First-principles data

Task: estimate the MACE-MPA-0 (machine-learned potential) result for NiBiO$_4$ (space group I4$_1$md) (remark: without LO-TO splitting).
Answer: highest-frequency Γ mode without LO–TO splitting 638 1/cm